GGA-PBEsol run on HfGeO4 [I41/a], (001) surface, 5.3 Å film (remark: doubtful: it includes the strain energy of another functional's geometry) finished: γ_surf = 1.13 J m-2